Simulation summary

acetylacetonate release Ir(CH₂CH)(acac)* → Ir(CH₂CH)* + acac* on iridium (100), acac: acetylacetonate; rev-vdW-DF2 (remark: this method missed its lab check); forward barrier Ea,fwd, referenced to the adsorbed reactant: 0.88 eV
the reaction Ru(C2H5)(Cp)* → Ru(C2H5)* + (Cp)* on Ru(10-11); RPBE//rev-vdW-DF2 (remark: an adsorbate's ring lies on the surface, and has nearly left its metal; the barrier may be too low, as DFT didn't follow the whole path); forward barrier Ea,fwd, referenced to the adsorbed reactant: 0.01 eV
elementary step C₂H₅* + * → CH₃CH* + H* on Ni₂Al₃(10-11) with Al termination; r2SCAN+rVV10//rev-vdW-DF2 (remark: the same calculation in rev-vdW-DF2 missed its lab check); forward barrier Ea,fwd, referenced to the adsorbed reactant: 1.57 eV
H–O bond scission of OH* to H* + O* over the Co/Si termination of CoSi₂(110); RPBE//rev-vdW-DF2; forward barrier Ea,fwd, referenced to the adsorbed reactant: 0.85 eV
reaction MoCp2Cl2* → MoCpCl2* + (Cp)* on Mo(110) precovered with 14.3 Al per nm², 1.75 nm² cell; rev-vdW-DF2 (remark: this method missed its lab check on clean surfaces' barriers; only an estimate, as no saddle converged); forward barrier Ea,fwd, referenced to the adsorbed reactant: 1.07 eV; apparent activation barrier, referenced to the gas-phase reactant: -0.49 eV
reaction Al(CH3CH(CH2)CH3)3* → Al(CH3CH(CH2)CH3)2* + CH3CH(CH2)CH3* on Al-terminated RuAl(100) precovered with 6.2 CO per nm², 1.61 nm² cell; rev-vdW-DF2 (remark: this method missed its lab check on clean surfaces' barriers; the layer rearranges into a higher form than its reference, and a lower one may exist; an adsorbed state may be short-lived; the barrier may be far too high, as the path may not begin at the reactant's lowest pose; only an estimate, as no saddle converged); forward barrier Ea,fwd, referenced to the adsorbed reactant: 1.13 eV
the reaction Rh(MeCp)(chd)* → Rh(chd)* + (MeCp)* on Rh(211) precovered with 7.9 O per nm², 1.78 nm² cell, chd: 1,3-cyclohexadiene; rev-vdW-DF2 (remark: this method missed its lab check on clean surfaces' barriers; the layer rearranges into a higher form than its reference, and a lower one may exist; an adsorbate's ring lies on the surface, and has nearly left its metal); forward barrier Ea,fwd, referenced to the adsorbed reactant: 0.29 eV
reaction Cu(P(CH3)3)(acac)* → Cu(CH3C(O)CHC(CH2)O)(P(CH3)3)* + H* on Al-terminated θ-CuAl2(001) precovered with 1.6 acac per nm², 1.83 nm² cell, acac: acetylacetonate; rev-vdW-DF2 (remark: this method missed its lab check on clean surfaces' barriers; the surface itself rearranges; an adsorbed state may be short-lived; it may split as it lands); forward barrier Ea,fwd, referenced to the adsorbed reactant: 1.67 eV
the reaction Hf(NH)Br3* → HfNBr3* + H* on Hf/N-terminated HfN(100); r2SCAN+rVV10//rev-vdW-DF2 (remark: the same calculation in rev-vdW-DF2 missed its lab check); forward barrier Ea,fwd, referenced to the adsorbed reactant: 1.81 eV
SiH₂Cl* dissociation to SiHCl* and H* on C54-phase TiSi₂(131) with mixed Si/Ti termination (indexed with a < b < c); RPBE//rev-vdW-DF2; forward barrier Ea,fwd, referenced to the adsorbed reactant: 0.35 eV
the reaction SiH3Br* → SiH3* + Br* on Sc/Si-terminated ScSi(010) (axes c < a < b); r2SCAN+rVV10//rev-vdW-DF2 (remark: the same calculation in rev-vdW-DF2 missed its lab check; the saddle has no imaginary mode on a rigid slab; it probably has a faster way to split; the saddle is mainly another motion than the bond's breaking); forward barrier Ea,fwd, referenced to the adsorbed reactant: 0.02 eV; apparent activation barrier, referenced to the gas-phase reactant: -1.75 eV
the reaction SiH2Br2* → SiH2Br* + Br* on Mo/Si-terminated tetragonal MoSi2(110); RPBE//rev-vdW-DF2 (remark: it probably has a faster way to split; the saddle is mainly another motion than the bond's breaking); forward barrier Ea,fwd, referenced to the adsorbed reactant: 0.16 eV; apparent activation barrier, referenced to the gas-phase reactant: -0.71 eV
reaction Ni(EtCp)2* → Ni(cyclo[C(CHCH3)CHCHCHCH])(EtCp)* + H* on Al/Ni-terminated NiAl(110) precovered with 11.0 H per nm², 1.64 nm² cell; optB88-vdW//rev-vdW-DF2 (remark: the same calculation in rev-vdW-DF2 missed its lab check on clean surfaces' barriers); forward barrier Ea,fwd, referenced to the adsorbed reactant: 1.14 eV; apparent activation barrier, referenced to the gas-phase reactant: 0.08 eV; coverage-induced shift of the transition-state energy from its clean-surface value, both relative to the gas phase: 0.27 eV
reaction CO* → C* + O* on Si-terminated TaSi2(10-12) precovered with 5.9 O per nm², 1.53 nm² cell; optB88-vdW//rev-vdW-DF2 (remark: the same calculation in rev-vdW-DF2 missed its lab check on clean surfaces' barriers; the surface itself rearranges; the barrier may be too high, as the path starts above the reactants' lowest state); forward barrier Ea,fwd, referenced to the adsorbed reactant: 1.33 eV; reverse Ea relative to isolated adsorbed products: 3.00 eV
reaction AlH3(N(CH3)3)* → AlH2(N(CH3)3)* + H* on Al-terminated Al3Ti(110) precovered with 6.4 I per nm², 1.4 nm² cell; rev-vdW-DF2 (remark: this method missed its lab check on clean surfaces' barriers; an adsorbed state may be short-lived; the layer has a lower arrangement that the search missed); forward barrier Ea,fwd, referenced to the adsorbed reactant: 0.18 eV